Co$_{7}$In (No. 225) was studied in HSE06 (remark: doubtful: the cell isn't fully relaxed), where its electronic density of states near the Fermi level (within about 0.2 eV) equals 0.572 states/eV per atom, its spin polarization near the Fermi level equals -60.77 %, its elastic stiffness c11 equals 81.41 GPa, its elastic stiffness c12 equals 93.81 GPa, its elastic stiffness c44 equals -13.41 GPa and its highest spin moment of any atom equals 1.994 Bohr magnetons.
CaNi$_{2}$Ge$_{2}$ (No. 139) was studied in HISS, where its electronic density of states near the Fermi level (within about 0.2 eV) equals 0.424 states/eV per atom.
Within HSE06, InSbTe$_{4}$ (No. 12) is found to have an electronic density of states near the Fermi level (within about 0.2 eV) of 0.478 states/eV per atom.
Within HISS, W$_{3}$Rh (No. 225) is found to have an electronic density of states near the Fermi level (within about 0.2 eV) of 1.107 states/eV per atom and a Fermi-surface average of v$_{F}$ of 3.331 10⁵ m/s.
TiNb2Al2 (P4/mbm) (on the lattice of TiMo2Al2) was studied in PBEsol, where its electronic density of states near the Fermi level (within about 0.2 eV) equals 0.713 states/eV per atom.
CoPdSi (No. 216) (on the lattice of IrPdSi) was studied in SCAN, where its electronic density of states near the Fermi level (within about 0.2 eV) equals 0.470 states/eV per atom, its Fermi-surface average of v$_{F}$ equals 5.709 10⁵ m/s, its spin polarization near the Fermi level equals -43.00 % and its highest spin moment of any atom equals 0.687 Bohr magnetons.
PbCd$_{2}$SeTe$_{2}$ (No. 156) was studied in rVV10, where its electronic density of states near the Fermi level (within about 0.2 eV) equals 0.166 states/eV per atom.
AlB2-type scandium diboride (No. 191) (+0.8% biaxial strain in the (0001) plane) was studied in HSE12s, where its electronic density of states near the Fermi level (within about 0.2 eV) equals 0.224 states/eV per atom, its Fermi-surface average of v$_{F}$ equals 7.315 10⁵ m/s, its energy difference ΔE with respect to the unstrained lattice equals 2.263 meV atom⁻¹ and its mean in-plane stress σ$_{∥}$ (positive = tensile) equals 4.498 GPa.